{"compound": "solid Zn(C10H20N3S2)2 (C10H20N3S2 has SMILES CCN(CC)C(=S)N=C([S-])N(CC)CC)", "system": "molecular crystal, space group P21/c, Z = 4 in the primitive cell", "method": "rev-vdW-DF2", "average length of the Zn–S bonds [Å]": 2.318, "closest intermolecular C···H contact [Å]": 2.57, "nearest H–H distance between neighbouring molecules [Å]": 2.08, "closest intermolecular S···H contact [Å]": 2.83, "closest intermolecular Zn···C contact [Å]": 4.09}